Q: What does PBEsol+U give for CuBSSe [Cc, monoclinic] (remark: without LO-TO splitting)?
A: The top optical phonon is 651 cm-1.

Q: What does DFT (PBEsol) give for SrCaBr2 [R-3m, rhombohedral] (remark: without LO-TO splitting)?
A: The top optical phonon is 161 cm-1.

Task: estimate the r2SCAN meta-GGA result for Cd3S2Se [R3m, rhombohedral] (remark: without LO-TO splitting).
Answer: top optical phonon 292 cm-1

Q: What does r2SCAN meta-GGA give for Sc3Y2GaN6 [P-6m2, hexagonal] (remark: without LO-TO splitting)?
A: The top optical phonon is 782 cm-1.

Task: estimate the HSE06 hybrid DFT result for BaSrCa2As2O [I4mm] (on the lattice of BaSrCa2Sb2O) (remark: without LO-TO splitting).
Answer: top optical phonon 312 cm-1

Task: estimate the PBEsol+D3(BJ) result for C3IN [P21/m, monoclinic] (remark: doubtful: it relaxed to a cell whose proportions differ from the given one's by over 8%; without LO-TO splitting).
Answer: top optical phonon 2248 cm-1

Q: What does HSE06 hybrid DFT give for ScPd2Cu [P4/mmm, tetragonal] (remark: without LO-TO splitting)?
A: The top optical phonon is 221 cm-1.

Q: What does DFT (PBEsol) give for Ge3Sn6C [R3m] (at 3 GPa) (remark: without LO-TO splitting)?
A: The top optical phonon is 536 cm-1.

Q: What does r2SCAN meta-GGA give for V2C [P-31m] (remark: without LO-TO splitting)?
A: The top optical phonon is 716 cm-1.

Task: estimate the DFT (PBEsol) result for K2Ca2SbBi [P4mm, tetragonal] (remark: without LO-TO splitting).
Answer: top optical phonon 197 cm-1

Task: estimate the DFT (PBEsol) result for MgB2SeS3 [Cm, monoclinic] (+0.75% biaxial strain in the (100) plane) (remark: without LO-TO splitting).
Answer: top optical phonon 770 cm-1

Task: estimate the DFT (PBEsol) result for Co2NiSi3P6 [C2, monoclinic] (+1.2% biaxial strain in the (010) plane) (remark: without LO-TO splitting).
Answer: top optical phonon 517 cm-1

Q: What does r2SCAN meta-GGA give for Z-phase TaCrN [P4/nmm, tetragonal] (-0.5% biaxial strain in the (100) plane) (remark: without LO-TO splitting)?
A: The top optical phonon is 593 cm-1.

Task: estimate the DFT (PBEsol) result for In6PAs5 [C222] (remark: without LO-TO splitting).
Answer: top optical phonon 301 cm-1

Task: estimate the r2SCAN meta-GGA result for In2Al2PAs3 [P-4m2, tetragonal] (+1% biaxial strain in the (110) plane) (remark: without LO-TO splitting).
Answer: top optical phonon 373 cm-1

Task: estimate the r2SCAN meta-GGA result for Au3NbSe2Te2 [Cmm2, orthorhombic] (remark: without LO-TO splitting).
Answer: top optical phonon 274 cm-1

Q: What does DFT (PBEsol) give for AlCu3 [Pmmm, orthorhombic] (remark: without LO-TO splitting)?
A: The top optical phonon is 303 cm-1.

Task: estimate the MACE-MPA-0 (machine-learned potential) result for La2NiCu [Amm2, orthorhombic] (remark: without LO-TO splitting).
Answer: top optical phonon 136 cm-1

Task: estimate the HSEsol result for GdSnN [P4/nmm] (at 1 GPa) (remark: without LO-TO splitting).
Answer: top optical phonon 545 cm-1

Task: estimate the r2SCAN+D3(BJ) result for ZrSn3S7Se [P3m1, trigonal] (+1.12% shear strain between [11-20] and [1-100]) (remark: without LO-TO splitting).
Answer: top optical phonon 357 cm-1

Task: estimate the r2SCAN+rVV10 result for 2H-VTe2 [P63/mmc, hexagonal] (remark: without LO-TO splitting).
Answer: top optical phonon 300 cm-1

Q: What does r2SCAN meta-GGA give for NaSbSe2 [R-3m, rhombohedral] (+1.5% biaxial strain in the (11-20) plane) (remark: without LO-TO splitting)?
A: The top optical phonon is 190 cm-1.

Task: estimate the PET-OMat-S+D3(BJ) (machine-learned potential) result for Hg4ZnSe2Te3 [R3m, rhombohedral] (-3% biaxial strain in the (11-20) plane, other dimensions held) (remark: without LO-TO splitting).
Answer: top optical phonon 191 cm-1

Q: What does PET-OMat-S (machine-learned potential) give for SrCa2Tl2As4 [C2/m, monoclinic] (remark: without LO-TO splitting)?
A: The top optical phonon is 188 cm-1.